Calculated properties

Formula	Symmetry	Functional	Result
In2Ga3O7	R-3m	DFT (r2SCAN)	magnetic moment per atom 0.00 μB/atom
Dy₁₀Se₁₁S₃	P2/m, monoclinic	r2SCAN+rVV10	mass density 7.23 g cm⁻³; decomposition energy (negative if stable) 11 meV per atom; total DOS at the Fermi energy 0.12 per eV per atom